Simulation summary

formula; space group; system; theory; displacement of Ga from the lattice site [Å]
zincblende zinc(II) selenide; F-43m; Ga atom occupying a Zn lattice site (GaZn), charge state +1; r2SCAN; 0.00